Calculated properties

TiO₂ in the amorphous state, reaction Ti-O + CH3OH → Ti-OCH3 + H-O of one molecule with one Ti-O bond, before the molecule arrives, at one 2.08 Å bond selected for its low-energy transition state, attacked Ti coordinated to 5 O, leaving O to 2 Ti at 143° to that bond by r2SCAN+rVV10 (remark: a learned potential made the glass) → net Bader charge of the titanium atom under attack 2.32 e, leaving O Bader charge -1.04 e
SrTiO₃ in the amorphous state, reaction Ti-O + HCl → Ti-Cl + H-O of one molecule with one Ti-O bond, at one 1.78 Å bond picked for a low product, with the attacked Ti bonded to 4 O, and the leaving O to 1 Ti and 3 Sr at angles of 91°, 107° and 148° to the bond, in the product by r2SCAN+rVV10 (remark: a learned potential made the glass; other bonds change too; the molecule falls apart with no barrier; the attacked bond doesn't fully break) → net Bader charge of the titanium atom under attack 2.15 e, leaving O Bader charge -1.34 e, Bader effective charge of the Cl atom originating from the molecule -0.79 e, net Bader charge on the transferring H 0.63 e